{"formula": "ferroelectric NbLiO₃", "case": "uniaxial strain ε = -1% along [11-20]", "xc": "PBEsol", "remark": "doubtful", "electron effective mass [mₑ]": 1.23}
{"formula": "InSc₃Y₂N₆", "sg": "C2/m", "xc": "PBE", "electron effective mass [mₑ]": 0.34}